Calculated properties

## orthorhombic MoNb(010) (Cmmm, #65), 9.2 Å thick
DFT (PBE) results
electron work function: 4.46 eV

## cubic Mn(110) (Fm-3m, #225), 5.0 Å thick
DFT (PBE) results
remark: doubtful
γ_surf: 3.05 J/m^2

## Nb2FeNiS2 (Pm), Sb substituting for Nb (site 2 of 2), 12.5% Sb
WC results
remark: doubtful
N(E) within ~0.4 eV of E_F: 0.520 states/eV per atom

## monoclinic Ti2ZrHfSe8 (P2/m, #10), two-dimensional crystal, 1-layer slab
PBE+D3(BJ) results
formation energy per atom: -1.09 eV/atom

## ScInAlGaO6 (R3)
DFT (PBEsol) results
formation energy per atom: -2.56 eV/atom

## cubic perovskite RbMgF3 (Pm-3m, #221)
PET-MAD-S 1.6+D3(BJ) (machine-learned potential) results
modulus of rigidity (Hill average): 52.45 GPa
VRH Young's modulus: 128.2 GPa
elastic tensor component C11: 141.0 GPa
elastic tensor component C12: 44.97 GPa
elastic tensor component C44: 55.64 GPa
Hill-averaged Poisson ratio: 0.222

## monoclinic Sn2S3Se (Pm, #6), two-dimensional crystal, 1-layer slab
DFT-LDA results
remark: doubtful
conduction-band effective mass: 0.35 mₑ

## cubic NiAl3(111) (Pm-3m, #221), 11.1 Å thick
DFT (PBEsol) results
electron work function: 4.15 eV